Calculations on randomly placed Cl atoms on N sites in Mo2N (space group I41/amd, No. 141) (concentration 19% on the nitrogen sublattice, 6.2 per 100 sites overall) with r²SCAN on PBEsol geometries (remark: the perfect host distorts too; even the perfect host changes shape in PBEsol, so it may not keep this structure; a cell changed shape, which a film might not allow; not fully relaxed) yield a N(EF) of 0.57 states/(eV atom).